Computed values

r2SCAN+U gives monoclinic CuNi4O5 (space group C2/m) a density of 6.81 g/cc and a ΔE vs. competing phases of 53 meV atom⁻¹. r2SCAN+rVV10 gives triclinic V3NiSb5 (space group P1) a density of 7.27 g/cc, a ΔE vs. competing phases of 40 meV atom⁻¹, a cohesive energy of 3.96 eV atom⁻¹ and a density of states at the Fermi level of 0.25 per eV per atom. DFT (r2SCAN) predicts that monoclinic Sr3Y2Si3 (space group C2/c) has a density of 3.37 g/cc, a ΔE vs. competing phases of 60 meV atom⁻¹, a cohesive energy of 4.02 eV atom⁻¹ and a density of states at the Fermi level of 0.40 per eV per atom. r2SCAN+U predicts that monoclinic LaV3O6 (space group P2_1/c) has a density of 5.56 g/cc and a ΔE vs. competing phases of 28 meV atom⁻¹. DFT (r2SCAN) gives monoclinic AlIrO3 (space group P2_1/c) a density of 9.01 g/cc, a ΔE vs. competing phases of 92 meV atom⁻¹, a cohesive energy of 5.84 eV atom⁻¹ and a density of states at the Fermi level of 0.26 per eV per atom. DFT (r2SCAN) gives rhombohedral La3InO6 (space group R-3) a density of 6.17 g/cc, a ΔE vs. competing phases of 31 meV atom⁻¹ and a cohesive energy of 6.32 eV atom⁻¹. DFT (r2SCAN) gives rock-salt SrSe (space group Fm-3m) (treated as non-magnetic) a density of 4.48 g/cc and a cohesive energy of 4.54 eV atom⁻¹. In experiments on SrSe (Fm-3m), the cohesive energy is 776 kJ/mol, or 4.02 eV per atom (heats of formation). In experiments on SrSe (rock-salt, Fm-3m), the density is 4.53 g/cm³ (calculated density). DFT (r2SCAN) gives CsNaSrSi4 (space group P213) a density of 2.85 g/cc, a ΔE vs. competing phases of 36 meV atom⁻¹ and a cohesive energy of 3.40 eV atom⁻¹. DFT (r2SCAN) predicts that trigonal Sr2GeO3 (space group P3) has a density of 4.95 g/cc, a ΔE vs. competing phases of 46 meV atom⁻¹ and a cohesive energy of 5.21 eV atom⁻¹. DFT-PBEsol gives TiNbFe2 (space group Fm-3m) a density of 7.95 g/cc, a ΔE vs. competing phases of 56 meV atom⁻¹ and a density of states at the Fermi level of 0.84 per eV per atom. r2SCAN+rVV10 predicts that In2Se2S (space group Cc) has a density of 4.95 g/cc, a ΔE vs. competing phases of 34 meV atom⁻¹ and a cohesive energy of 3.43 eV atom⁻¹. DFT (r2SCAN) gives hexagonal Ti2GeO2 (space group P6_3/mmc) a density of 5.24 g/cc, a ΔE vs. competing phases of 171 meV atom⁻¹, a cohesive energy of 5.91 eV atom⁻¹ and a density of states at the Fermi level of 0.36 per eV per atom. DFT-PBEsol predicts that hexagonal ScVGe (space group P-62m) has a density of 5.54 g/cc, a ΔE vs. competing phases of 119 meV atom⁻¹ and a density of states at the Fermi level of 0.40 per eV per atom. SCAN predicts that rhombohedral Be5B12 (space group R3m) has a density of 2.28 g/cc and a density of states at the Fermi level of 0.04 per eV per atom. r2SCAN+rVV10 predicts that B14Se5 (space group P21/m) has a density of 3.71 g/cc, a ΔE vs. competing phases of 8 meV atom⁻¹ and a cohesive energy of 5.53 eV atom⁻¹. hybrid DFT (HSE06) gives Rb2ThIrO6 (space group Fm-3m) a density of 7.61 g/cc. r2SCAN+rVV10 gives GeSe2 (space group Pmc21) (no spin) a density of 4.81 g/cc and a cohesive energy of 3.42 eV atom⁻¹. Measurements on GeSe2 (layered, α-GeS2 type, P21/c) find a density of 4.39 g/cm³. Measurements on GeSe2 (phase not stated) find a cohesive energy of 3.14 eV per atom (heats of formation). DFT (r2SCAN) gives tetragonal LiCuMg3Se4 (space group P-42m) (treated as non-magnetic) a density of 3.66 g/cc and a cohesive energy of 3.47 eV atom⁻¹. r2SCAN+U gives CuAuCrO5 (space group C2/m) a density of 4.24 g/cc and a ΔE vs. competing phases of 139 meV atom⁻¹. DFT (r2SCAN) predicts that tetragonal LuGaO (space group P4_2/mmc) has a density of 8.63 g/cc, a ΔE vs. competing phases of 182 meV atom⁻¹, a cohesive energy of 5.52 eV atom⁻¹ and a density of states at the Fermi level of 0.24 per eV per atom. r2SCAN+rVV10 predicts that tetragonal RuInAs2 (space group P4/mbm) has a density of 8.36 g/cc, a ΔE vs. competing phases of 231 meV atom⁻¹, a cohesive energy of 4.03 eV atom⁻¹ and a density of states at the Fermi level of 0.37 per eV per atom. DFT (r2SCAN) gives orthorhombic Ba2Sn (space group Pnma) a density of 4.90 g/cc, a ΔE vs. competing phases of -64 meV atom⁻¹ and a cohesive energy of 3.21 eV atom⁻¹. r2SCAN+U gives tetragonal Ba2MnTaO6 (space group I4/mmm) a density of 7.48 g/cc and a ΔE vs. competing phases of 2 meV atom⁻¹. DFT (r2SCAN) predicts that monoclinic Sc2Ga3N5 (space group Pm) has a density of 5.04 g/cc, a ΔE vs. competing phases of 189 meV atom⁻¹ and a cohesive energy of 5.13 eV atom⁻¹.